Q: What does PBEsol give for the (010) facet of orthorhombic NbVMo₃ [Cmcm] (15.6-Å-thick slab)?
A: The electron work function is 3.9 eV.

Q: What does TASK give for monoclinic SrTlO₂Br [P2₁/m] (remark: doubtful)?
A: The direction-averaged hole mass m_h (harmonic mean) is 3.375 mₑ.

Task: estimate the HISS result for the (010) surface of BeHgS2 [Pmn21] (22.9 Å film).
Answer: computed minimum direct band gap 2.432 eV

Task: estimate the r2SCAN+rVV10 result for tetragonal LaCoNiP₂ [I4̄m2].
Answer: DOS near E_F (about ±0.2 eV) 0.419 states/eV per atom, electron spin polarization in an energy window around E_F 10.17 % and maximum local spin moment 1.211 Bohr magnetons

Q: What does PBEsol give for a (110) slab of MgCo₃Al₂ (ca. 8 Å thick, outermost aluminum exchanged for thallium)?
A: The average nearest-neighbor distance is 2.458 Å, the height difference Δz between the highest and lowest atoms is 7.911 Å and the minimum distance d_min from a substitution site to any atom in the rest of the slab is 2.582 Å.

Task: estimate the PBEsol result for the (010) surface of NpPt [Cmcm] (10.3 Å film).
Answer: electron work function 3.0 eV

Q: What does PBEsol give for a neutral Cd-site vacancy (VCd) (next to 2 Se and 2 Te) in orthorhombic ordered Mg₀.₅Cd₀.₅Se₀.₂₅Te₀.₇₅ [Pmm2] (32 atoms per supercell) (remark: doubtful)?
A: The computed largest spacing between adjacent energy levels near the Fermi level is 1.106 eV.

Task: estimate the MS-PBEl result for tetragonal Pd₃Ge [I4/mcm].
Answer: DOS near E_F (about ±0.4 eV) 0.340 states/eV per atom

Task: estimate the r2SCAN result for the (100) facet of tetragonal Ti₂In₅ [P4/mbm] (9.9-Å-thick slab).
Answer: surface formation energy 1.2 J/m2

Task: estimate the r2SCAN+SOC result for the (110) facet of cubic BaPdGe [P2₁3] (14.3-Å-thick slab).
Answer: DOS near E_F (about ±0.2 eV) 0.349 states/eV per atom

Q: What does HSE06 give for the (100) surface of CaRuNiSi2 [I-4m2] (7.9 Å film)?
A: The computed energy band gap is 0.0 eV.

Experimentally, Fe3Ga (Fm-3m) has an ordered moment of 1.5 μB (for Fe, 298 K, site A).
Task: estimate the PBEsol result for L12 Fe₃Ga [Pm3̄m].
Answer: DOS near E_F (about ±0.4 eV) 0.699 states/eV per atom, electron spin polarization in an energy window around E_F -14.52 % and maximum local spin moment 2.307 Bohr magnetons

Task: estimate the PBEsol+SOC result for tetragonal Hf₂Co₂Au [P4/mbm].
Answer: DOS near E_F (about ±0.2 eV) 0.892 states/eV per atom

Q: What does HSE06 give for the (110) facet of cubic SnCoGe [F4̄3m] (18.7-Å-thick slab)?
A: The computed energy band gap is 0.0 eV.

Q: What does LAK give for a neutral Cr-site vacancy (VCr) in cubic Nb₃Cr [Fm3̄m] (32-site supercell, μ_Nb at the Nb-rich limit) (remark: doubtful: it includes the strain energy of another functional's geometry)?
A: The formation energy is 3.1 eV.

Task: estimate the r2SCAN+rVV10 result for orthorhombic V₆MoAl [Amm2].
Answer: DOS near E_F (about ±0.4 eV) 1.063 states/eV per atom

Q: What does vdW-DF2 give for Al substituting for Ga (AlGa) in cubic Ti₃Ga₂O [P4₁32] (1/8 substitution) (remark: doubtful: it includes the strain energy of another functional's geometry)?
A: The substitution energy E_sub is -0.5 eV.

Q: What does HSE03 give for the (100) facet of orthorhombic Mg₅In [Amm2] (8.1-Å-thick slab)?
A: The computed energy band gap is 0.0 eV.

Q: What does r2SCAN give for the (0001) facet of hexagonal Pt₂Cu [P6₃/mmc] (6.6-Å-thick slab) (remark: doubtful)?
A: The DOS near E_F (about ±0.2 eV) is 1.137 states/eV per atom.

Q: What does PET-OMat-S (machine-learned potential) give for MgPt2Al [I4/mmm]?
A: The Hill shear modulus is 57.79 GPa, the isotropic Young's modulus in the Voigt–Reuss–Hill (VRH) scheme is 154.4 GPa, the C11 is 203.7 GPa, the C12 is 127.9 GPa, the C13 is 135.4 GPa and the C33 is 204.3 GPa.

Q: What does PET-OMat-S+D3(BJ) (machine-learned potential) give for LiAg2Cl3 [I4/mmm]?
A: The atomic volume is 20 Å3/atom.

Task: estimate the PBEsol result for Hf4SiGe3 [Pm-3m].
Answer: atomic volume 19 Å3/atom

Q: What does r2SCAN+D3(BJ) give for a freestanding sheet of triclinic ordered ReSe₀.₅Te₁.₅ [P1̄] (layer number N = 1)?
A: The average electron effective mass is 1.56 mₑ.

Q: What does LDA give for the (001) facet of antiferroelectric potassium cyanide (10.5-Å-thick slab)?
A: The electron affinity is 2.1 eV.